Compound	Space group	Theory	Misfit strain for the best symmetry-preserving match to ZnO(0001) [%]	Area of the smallest interface cell matching the ZnO(0001) substrate to within 2% [Å²]	Lattice mismatch strain with ZnO(0001) for the best simple match that retains symmetry [%]	in-plane strain for the best simple epitaxial match to (0001)-oriented ZnO [%]
TaB	Fm-3m	r2SCAN meta-GGA	0.20	9.00	0.20	0.20